Calculated properties

## tetragonal Au2HgSnTe4 (I-42m, no. 121)
HSE06 hybrid DFT results
formation energy per atom: -0.18 eV/atom

## AgHg2InS4 (I-42m)
r2SCAN+SOC results
formation energy per atom: -0.42 eV/atom

## orthorhombic CsAg2F3 (Immm, no. 71)
r2SCAN meta-GGA results
formation energy per atom: -1.72 eV/atom

## orthorhombic InGa5NPSb4 (Pmm2, no. 25)
r2SCAN meta-GGA results
formation energy per atom: -0.19 eV/atom

## tetragonal CuAg (I4_1/amd, no. 141)
GGA-PBEsol results
formation energy per atom: 0.11 eV/atom

## cubic SrCu2 (Fd-3m, no. 227)
DFT-LDA results
formation energy per atom: 0.10 eV/atom

## LiSrBi (P4/nmm)
SOGGA results
formation energy per atom: -0.83 eV/atom

## rhombohedral MgLa2HfO6 (R-3, no. 148)
r2SCAN+D3(BJ) results
formation energy per atom: -3.67 eV/atom

## hexagonal Li3As (lithium arsenide) (P6_3/mmc, no. 194)
PET-OMat-S (machine-learned potential) results
formation energy per atom: -0.72 eV/atom
lab value: formation enthalpy -340 kJ/mol

## HfTaNb4N6 (P-6m2)
PET-MAD-S 1.6 (machine-learned potential) results
formation energy per atom: -1.43 eV/atom

## rhombohedral In2Sc2AlN5 (R3m, no. 160)
BEEF-vdW results
formation energy per atom: -0.78 eV/atom

## hexagonal MoReSi (P-62m, no. 189)
HSE06 hybrid DFT results
remark: doubtful: it includes the strain energy of another functional's geometry
formation energy per atom: -0.22 eV/atom